First-principles data

CoCu3Al (space group I4mm), (110) surface, 3.8 Å film / DFT-PBEsol / work function φ: 4.6 eV
(001)-oriented Au<sub>3</sub>Sn<sub>2</sub>Ge<sub>2</sub> surface (space group #12), 18.7 Å film / DFT-HSE06 / work function φ: 4.5 eV
tungsten dioxide (WO<sub>2</sub>) (space group #225), (110)-oriented surface, 13.8 Å film / PET-OMAD-S (machine-learned potential) / surface energy σ: 1.7 J/m^2
SnGe<sub>11</sub> (space group #6), neutral vacancy on the Ge sublattice (site 2 of 11), 24-atom cell / DFT-HSE06 (remark: doubtful: a label or description may not fit the structure that was computed) / electronic density of states near the Fermi level (within about 0.4 eV): 0.127 states/eV per atom
Fe<sub>2</sub>Co<sub>3</sub>Pt<sub>2</sub>Ni (space group #5), Ag incorporated on the Ni sublattice, 1 in 4 / DFT-PBEsol / substitution energy: 1.1 eV
Rb3OI (space group P63/mmc), (11-20) surface, 7.7 Å film / DFT (LDA) / electron affinity (EA): 1.6 eV
(100)-oriented Y<sub>2</sub>IrSi<sub>2</sub> surface (space group #127), 6.4 Å film / DFT-r2SCAN / electronic density of states near the Fermi level (within about 0.2 eV): 0.790 states/eV per atom
Ge3SiC4 (space group P-6m2), neutral Ge interstitial, 32-atom cell / r2SCAN+D3(BJ) / net spin magnetic moment per cell: 1.938 μ_B / max. atomic spin moment m<sub>s</sub>: 0.106 μ_B
(100)-oriented NbNiGe surface (space group #62), 9.4 Å film / r2SCAN+rVV10 / electronic density of states near the Fermi level (within about 0.2 eV): 0.872 states/eV per atom
lanthanum titanium trioxide (LaTiO<sub>3</sub>) (space group #12), (001)-oriented surface, 5.8 Å film / AM05 / calculated E<sub>g</sub>: 0.4 eV [measured: bulk LaTiO3 (phase not stated): band gap = 0.2 eV (Mott insulating phase, approximate)]
(100)-oriented ZrZn<sub>2</sub>Sb surface (space group #119), 6.0 Å film / DFT-PBEsol / calculated E<sub>g</sub>: 0.0 eV
Pt4S2Se5Te (space group P3m1), neutral Se vacancy (site 2 of 5), 36-atom cell, from the pure elements / SevenNet-0 (machine-learned potential) (remark: doubtful: it includes the strain energy of another functional's geometry) / ΔE<sub>f</sub>: 0.4 eV
(100)-oriented Ga<sub>5</sub>As<sub>2</sub>Sb<sub>3</sub> surface (space group #119), 6.3 Å film / PET-MAD-S 1.6 (machine-learned potential) / surface energy σ: 0.6 J/m^2
CoCl3, neutral Cl vacancy in a sheet, 32-atom cell, Cl-rich / mBEEF (remark: doubtful: it includes the strain energy of another functional's geometry) / ΔE<sub>f</sub>: 7.1 eV
Zr<sub>4</sub>NiCu (space group #124), neutral vacancy on the Zr sublattice, 24-atom cell / DFT (LDA) / electronic density of states near the Fermi level (within about 0.4 eV): 1.159 states/eV per atom
Sr<sub>3</sub>Sn<sub>2</sub>O<sub>7</sub> (space group #63) / DD-r2SCANH / calculated maximum gap around the Fermi energy: 5.482 eV / calculated energy of the lowest unoccupied state relative to the highest occupied state: 5.482 eV